Within DFT-PBEsol, interfacial Ru in the Mo(110)/Si3N4(0001) coincidence interface (beta polymorph of Si3N4) (one solute atom per 1.05 nm², matched at 15:2 surface cells, rotated by 19.5°, Si3N4 strained by 3.6% and 1.5%) (remark: the same calculation in r2SCAN missed its lab check; an idealized interface, with no sites tried inside the Si3N4; the fracture surfaces are metastable; includes a transfer of charge that parted faces wouldn't have) is found to have a free-surface minus interface segregation energy per solute atom (Rice-Wang, negative = embrittling), with the solute on the Si3N4 fracture surface of 1.21 eV. S at the symmetric [1-210] tilt grain boundary with (10-12) boundary plane in hcp Ru (one solute atom per 0.69 nm²) was studied in RPBE (remark: only its sign in r2SCAN was checked against measurements), where its Δ(2γ_int) per solute atom in the Rice-Wang model, solute in the as-cleaved position (negative = embrittling) equals -1.48 eV.